Computed values

## UIr3B2 [P6/mmm], Fe(Ir), substitution level 1/18
PBEsol results
remark: doubtful
energy of substitution: 0.00 eV

## MnFeCo4Ni4 [Pmm2]
HISS results
remark: doubtful: the cell isn't fully relaxed
volume per atom: 12.5 Å³ per atom

## Nb4Co3IrPb4 [P-43m]
HSE06 results
theoretical density: 11.72 g/cm3
⟨dNN⟩: 2.605 Å
cell length a: 6.058 Å
average distance from Ir to its 8 nearest neighbors: 2.675 Å
average distance from Co to its 8 nearest neighbors: 2.606 Å

## Ga3Al2P2As3 [Cm], Zn(Al) (site 2 of 2), substitution level 1/6
PBEsol results
energy of substitution: 1.12 eV